Simulation summary

compound; symmetry; case; theory; remark; result
AlN; -; hafnium–zirconium complex (HfAl–ZrAl), charge +1, spin 1/2, about C1 symmetry, nucleus: N with 3 Al at 1.87 to 1.89 Å and 1 Zr at 2.10 Å, 2.1 Å from the atom with the most spin; DD-PBE0 on HSE06 geometries; -; "¹⁴N Fermi contact hyperfine constant 8.54 MHz; axial part b of the ¹⁴N hyperfine interaction (A∥ = a_iso + 2b) 1.88 MHz; ¹⁴N NQCC -0.99 MHz; net unpaired spin inside the atomic Voronoi polyhedron 0.037 electrons"
hexagonal BN; -; beryllium–carbon complex (BeB–CB), at the measured lattice, charge -1, spin 1/2, about Cs symmetry, nucleus: N with 1 C at 1.40 Å and 2 B at 1.44 to 1.46 Å, 1.4 Å from the atom with the most spin; HSE; -; "¹⁴N Fermi contact hyperfine constant -7.23 MHz; axial part b of the ¹⁴N hyperfine interaction (A∥ = a_iso + 2b) 0.62 MHz; ¹⁴N NQCC 1.94 MHz; η 0.23; net unpaired spin inside the atomic Voronoi polyhedron 0.017 electrons; l = 0 projected spin population in the atom's PAW sphere -0.003 electrons"
wurtzite GaN; P63mc; Li on Ga's site next to Mg on Ga's site, charge -1, spin 1, about Cs symmetry, nucleus: N with 3 Ga at 1.96 Å and 1 Li at 2.27 Å, 3.55 Å from the atom with the most spin; r2SCAN on HSE06 geometries; in a test radical the isotropic part was over 25% off the all-electron value; "¹⁴N Fermi contact hyperfine constant 22.5 MHz; axial part b of the ¹⁴N hyperfine interaction (A∥ = a_iso + 2b) 15.8 MHz"